* monoclinic Pd₅La₃Si [C2/m, no. 12], Pt on the Pd site (12-fold site), sublattice concentration 1/20: rVV10 density of states within about 0.4 eV of the Fermi level 0.527 states/eV per atom